Simulation summary

MS0 gives YZr2N3 (I4/mmm) an E_form of -1.81 eV atom⁻¹.